Computed values

| Crystal | Symmetry | Theory | Theoretical band gap [eV] |
|---|---|---|---|
| CsHgCl3 | P32 | HSE | 2.17 |